tetragonal RhPt12Sb3 in P4/mmm was studied in DFT-r2SCAN, where its Rh local moment equals 0.76 μB.
tetragonal Sc2In3 in P4/m was studied in DFT-r2SCAN, where its μ_0M equals 0.034 T and its spin polarisation at the Fermi level equals 14 %.
monoclinic Ni2RhBi4 in C2/m was studied in DFT-r2SCAN, where its 3d orbital population per Ni atom (occupied states) equals 8.9, its occupied Ni 3d band centre relative to E_F equals -1.87 eV, its 4d orbital population per Rh atom (occupied states) equals 8.5, its occupied Rh 4d band centre relative to E_F equals -2.53 eV, its 6s orbital population per Bi atom (occupied states) equals 1.8 and its occupied Bi 6s band centre relative to E_F equals -11.17 eV.
rocksalt EuSe was studied in r2SCAN+rVV10, where its reflectance at 450 nm equals 18 %, its reflectance at 550 nm equals 16 %, its reflectance at 633 nm equals 15 % and its reflectance at 650 nm equals 15 %.
BaFeSi4O10 in P4/nmm was studied in r2SCAN+U, where its electron effective mass m* equals 0.54 m_e.
Within r2SCAN shifted to the HSE06 gap, rhombohedral LaGa3(BO3)4 in R32 is found to have a long-wavelength refractive index of 1.78, an optical dielectric constant of 3.17, an optical constant n at 589 nm of 1.80, a long-wavelength refractive-index anisotropy of 0.062, a 589 nm birefringence of 0.065 and an Abbe number of 66.
HgRuBr6 in C2/m was studied in r2SCAN+rVV10, where its density-of-states mass m_d* for holes equals 2.3 m_e, its VB effective density of states at 300 K equals 8.7e+19 cm^-3 and its E(VB) − E(VB−1) in the spin channel of the valence-band maximum equals 0.03 eV.
Within r2SCAN+rVV10 shifted to the HSE06 gap, rhombohedral CaSnI in R-3m is found to have a theoretical absorption threshold measured from the band-gap energy of 0.68 eV, a photon energy at which the direct absorption coefficient reaches 10 μm⁻¹ of 1.97 eV, a direct absorption coefficient at 589 nm of 15 per μm and an ideal solar cell efficiency η (thickness L = 0.5 μm, direct absorption) of 15.3 %.
rhombohedral Ca3SiO5 in R3m was studied in r2SCAN shifted to the HSE06 gap, where its photon energy at which the direct absorption coefficient reaches 1 μm⁻¹ equals 5.48 eV, its theoretical absorption threshold measured from the band-gap energy equals 0.66 eV, its photon energy at which the direct absorption coefficient reaches 10 μm⁻¹ equals 6.83 eV, its direct absorption coefficient at 589 nm equals 0.00 per μm and its ideal solar cell efficiency η (thickness L = 0.5 μm, direct absorption) equals 0.0 %.
Within DFT-r2SCAN, tetragonal YNiSiC in P4/nmm (remark: metallic, and in good metals electrons carry most of the heat) is found to have a B/G ratio of 2.06, a compressional wave velocity of 6.67 km s⁻¹, a shear wave velocity of 3.62 km s⁻¹, an average elastic wave velocity v_m of 4.04 km s⁻¹, a Debye temperature (Θ_D) of 494 K and a minimum phonon thermal conductivity of 1.3 W/mK.
orthorhombic In3GaSn2 in Cmmm was studied in DFT-r2SCAN, where its ε′(633 nm) equals -33 and its imaginary part of the dielectric constant at a wavelength of 633 nm equals 29.
orthorhombic Ca6Ga5Al in Cmmm was studied in DFT-r2SCAN (remark: metallic, and in good metals electrons carry most of the heat), where its B/G ratio equals 1.53, its compressional wave velocity equals 4.74 km s⁻¹, its shear wave velocity equals 2.80 km s⁻¹, its average elastic wave velocity v_m equals 3.10 km s⁻¹, its Debye temperature (Θ_D) equals 318 K and its minimum phonon thermal conductivity equals 0.68 W/mK.